DFT results

formula  system  theory  remark  ¹⁷O quadrupole coupling constant (C_Q) [MHz]
amorphous form of In2O3  O atom (bonded to 4 In at 2.10 to 2.37 Å), defect-free, quenched sample 5  LAK on r²SCAN geometries  such values missed their lab check; a learned potential made the glass  1.67